Computed values

hydrogen-terminated silicon (111) with one Si-H bond per top-layer atom, etch step (*Si)GeF3 + H2O(g) → *SiH + GeF3(OH)(g) (H2O breaking the last Ge-Si back bond), 1.15 nm² cell | transition-state theory on RPBE//r2SCAN+rVV10 (remark: r2SCAN+rVV10 missed its lab check on barriers) | log10 reaction rate (s⁻¹ per free site, from gas, 1 Torr, 25 °C): -36.1 | log10 reaction rate (s⁻¹ per free site, from gas, 1 Torr, 250 °C): -19.7 | log10 reaction rate (s⁻¹ per free site, from gas, 1 Torr, 600 °C): -10.8
H-saturated Si(001)-(2×1) surface, reaction SnCl2(g) + H* → SnHCl2* (insertion in a surface bond) at a surface Ge atom next to Ge, 2.36 nm² cell | transition-state theory on HSE06-D3(BJ)//r2SCAN+rVV10 with a CCSD(T) cluster correction (remark: not checked against measurements) | log10 reaction rate (s⁻¹ per free site, from the gas, 1 Torr, 400 °C): -5.2 | log10 reaction rate (s⁻¹ per free site, from the gas, 1 Torr, 600 °C): -3.6 | log10 reaction rate (s⁻¹ per free site, from the gas, 1 Torr, 800 °C): -2.5 | log10 reaction rate (s⁻¹ per free site, from the gas, 1 Torr, 1000 °C): -1.8 | log10 of the rate constant (s⁻¹) for reaction from the adsorbed state at 400 °C: 1.8 | log10 of the rate constant (s⁻¹) for reaction from the adsorbed state at 600 °C: 4.3